Calculated properties

RPBE//rev-vdW-DF2 gives Ru(dmbd)(CO)3 adsorbed on Ru(10-15) precovered with 1.2 dmbd per nm² (1.69 nm² cell, dmbd: 2,3-dimethylbutadiene) (remark: the same calculation in rev-vdW-DF2 missed its lab check on clean surfaces; an adsorbed state may be short-lived; it may split as it lands) a coverage-induced change in adsorption energy from the clean surface (positive if weaker) of 0.99 eV.